Calculations on LiSrI3 (lithium strontium iodide) (P3m1) with HSE yield a calculated energy band gap of 4.22 eV.